Q: What does r2SCAN+rVV10 give for Sc3BiSb2 (C2/c)?
A: The permittivity at 633 nm (ε1) is 8.4 and the permittivity at 633 nm (ε2) is 17.

Task: estimate the r2SCAN result for Ag4Au3In (#12).
Answer: permittivity at 633 nm (ε1) -18 and permittivity at 633 nm (ε2) 6.5

Task: estimate the r2SCAN result for PrGeSi (#74).
Answer: permittivity at 633 nm (ε1) -7.5 and permittivity at 633 nm (ε2) 19

Task: estimate the r2SCAN result for Y3HfRh4 (#123).
Answer: permittivity at 633 nm (ε1) -3.8 and permittivity at 633 nm (ε2) 9.7

Q: What does r2SCAN give for PaCu2Sn (#194)?
A: The permittivity at 633 nm (ε1) is 1.5 and the permittivity at 633 nm (ε2) is 22.

Q: What does r2SCAN give for Sc2CuSb4 (#115)?
A: The permittivity at 633 nm (ε1) is 2.4 and the permittivity at 633 nm (ε2) is 20.

Task: estimate the r2SCAN result for MgZr2Rh2 (#71).
Answer: permittivity at 633 nm (ε1) 1.7 and permittivity at 633 nm (ε2) 18

Q: What does r2SCAN give for V6Mo5Pd (Immm)?
A: The permittivity at 633 nm (ε1) is -7.4 and the permittivity at 633 nm (ε2) is 32.

Task: estimate the r2SCAN result for Y2RhIn3 (#25).
Answer: permittivity at 633 nm (ε1) -1.3 and permittivity at 633 nm (ε2) 17

Task: estimate the r2SCAN result for NbPd2Au2 (#12).
Answer: permittivity at 633 nm (ε1) 6.9 and permittivity at 633 nm (ε2) 29

Task: estimate the r2SCAN+rVV10 result for PtSnBi3 (#12).
Answer: permittivity at 633 nm (ε1) -8.3 and permittivity at 633 nm (ε2) 36

Task: estimate the r2SCAN result for Nb5Mo4Pt (#123).
Answer: permittivity at 633 nm (ε1) -8.7 and permittivity at 633 nm (ε2) 29

Q: What does r2SCAN give for La2Ir4SnSb3 (#115)?
A: The permittivity at 633 nm (ε1) is 4.3 and the permittivity at 633 nm (ε2) is 14.

Q: What does r2SCAN give for Co2MnGa (P4/mmm)?
A: The permittivity at 633 nm (ε1) is 6.9 and the permittivity at 633 nm (ε2) is 19.

Task: estimate the r2SCAN result for ScRhAuZn (#216).
Answer: permittivity at 633 nm (ε1) -3.8 and permittivity at 633 nm (ε2) 8.6

Q: What does r2SCAN give for Ba3Mg3Sn8 (#71)?
A: The permittivity at 633 nm (ε1) is 5.9 and the permittivity at 633 nm (ε2) is 16.